Simulation summary

r2SCAN predicts that Si: the Si(001) surface with 1 B, 2 Cl and 3 Si added, structure fb9d25 has an E − E_initial of -2.74 eV.